Computed values

HISS+SOC run on monoclinic NaIrSeS (Cm) finished: Γ-point frequency of the computational cell's topmost phonon branch = 323.6 cm^-1, enthalpy of mixing ΔH_mix from the R-3m end members NaIrS2 and NaIrSe2 = 10.96 meV atom⁻¹
SevenNet-l3i5 (machine-learned potential) run on tetragonal Li2MnSnSe4 (I-4), (001)-plane biaxial strain: +3%, cell clamped out of plane finished: Γ-point frequency of the computational cell's topmost phonon branch = 282.2 cm^-1, strain energy per atom = 8.735 meV atom⁻¹, average in-plane stress (tensile positive) = 1.655 GPa
PET-OMat-S (machine-learned potential) run on Ta2Al3Sn (Fmmm) finished: Γ-point frequency of the computational cell's topmost phonon branch = 345.7 cm^-1
r2SCAN meta-GGA run on CaFeOS (P21), +2.4% biaxial strain in the (100) plane, other dimensions held finished: Γ-point frequency of the computational cell's topmost phonon branch = 565.6 cm^-1, maximum spin magnetic moment on a single atom = 3.204 μ_B, strain energy per atom = 10.51 meV atom⁻¹, average in-plane stress (tensile positive) = 3.826 GPa
r2SCAN meta-GGA run on tetragonal Yb2AgPtSb2 (P-4m2) finished: Γ-point frequency of the computational cell's topmost phonon branch = 154.2 cm^-1
DFT (PBEsol) run on YIn3O6 (R3) finished: Γ-point frequency of the computational cell's topmost phonon branch = 583.6 cm^-1, enthalpy of mixing ΔH_mix from the R-3c end members In2O3 and Y2O3 = 14.60 meV atom⁻¹
r2SCAN meta-GGA run on Sr4Pd4Sb3As (Imm2) finished: Γ-point frequency of the computational cell's topmost phonon branch = 213.8 cm^-1, enthalpy of mixing ΔH_mix from the P63/mmc end members SrPdSb and SrPdAs = 8.488 meV atom⁻¹
HSE06 hybrid DFT run on orthorhombic Al3GaP2AsSb (Pmm2) finished: Γ-point frequency of the computational cell's topmost phonon branch = 410.2 cm^-1, enthalpy of mixing ΔH_mix from the Pmm2 end members Ga4P2AsSb and Al4P2AsSb = 10.02 meV atom⁻¹
HSE06+D3 run on monoclinic Li2YScI8 (C2/m) finished: Γ-point frequency of the computational cell's topmost phonon branch = 273.2 cm^-1, enthalpy of mixing ΔH_mix from the P2/m end members LiYI4 and LiScI4 = 1.578 meV atom⁻¹
HSE06 hybrid DFT run on monoclinic LaSc5O9 (Cm) finished: Γ-point frequency of the computational cell's topmost phonon branch = 682.8 cm^-1
HSE06 hybrid DFT run on stannite Ag2ZnSiSe4 finished: Γ-point frequency of the computational cell's topmost phonon branch = 419.9 cm^-1
PET-MAD-S 1.6 (machine-learned potential) run on monoclinic ZnAsP (C2) finished: Γ-point frequency of the computational cell's topmost phonon branch = 372.5 cm^-1
rVV10 run on triclinic MoW3S4Se4 (P1) finished: Γ-point frequency of the computational cell's topmost phonon branch = 399.9 cm^-1, enthalpy of mixing ΔH_mix from the Cm end members MoSSe and WSSe = -1.78 meV atom⁻¹
r2SCAN meta-GGA run on cubic Ga8Sb7P (F-43m) finished: Γ-point frequency of the computational cell's topmost phonon branch = 292.9 cm^-1, enthalpy of mixing ΔH_mix from the F-43m end members GaP and GaSb = 33.83 meV atom⁻¹
DFT (PBEsol) run on tetragonal Zr8AgAuGa2 (P422) (remark: doubtful: the k-mesh, or the interpolation on it, may be too coarse) finished: Γ-point frequency of the computational cell's topmost phonon branch = 246.5 cm^-1
DFT (PBEsol) run on Ba2OsO6 (P-3m1) finished: Γ-point frequency of the computational cell's topmost phonon branch = 794.1 cm^-1
r2SCAN meta-GGA run on HgIn2TeSe3 (Cm) finished: Γ-point frequency of the computational cell's topmost phonon branch = 201.7 cm^-1, enthalpy of mixing ΔH_mix from the P-42m end members HgIn2Se4 and HgIn2Te4 = 5.295 meV atom⁻¹
SevenNet-l3i5 (machine-learned potential) run on In3GaSb2 (P-3m1) finished: Γ-point frequency of the computational cell's topmost phonon branch = 94.64 cm^-1, enthalpy of mixing ΔH_mix from the P63/mmc end members In2Sb and Ga2Sb = 5.179 meV atom⁻¹
r²SCAN+D3(BJ) run on SiAs (R-3m) finished: Γ-point frequency of the computational cell's topmost phonon branch = 534.2 cm^-1
rigid-ion Morse (force field) run on CaIrO3-type MgGeO3 finished: Γ-point frequency of the computational cell's topmost phonon branch = 848.1 cm^-1
DFT (PBEsol) run on rhombohedral Sn3Si2 (R3m) finished: Γ-point frequency of the computational cell's topmost phonon branch = 433.2 cm^-1
rVV10 run on NbV3S10 (Pm) finished: Γ-point frequency of the computational cell's topmost phonon branch = 544.1 cm^-1, enthalpy of mixing ΔH_mix from the P21/m end members V2S5 and Nb2S5 = 9.230 meV atom⁻¹
DFT (PBEsol) run on cubic SrAuSb (F-43m) finished: Γ-point frequency of the computational cell's topmost phonon branch = 154.4 cm^-1
MACE-MPA-0 (machine-learned potential) run on tetragonal Gd3ZrO (P-4m2), uniaxial [001] strain of -4.5% finished: Γ-point frequency of the computational cell's topmost phonon branch = 414.6 cm^-1, strain energy per atom = 16.12 meV atom⁻¹, uniaxial tensile stress (negative in compression) = -5.009 GPa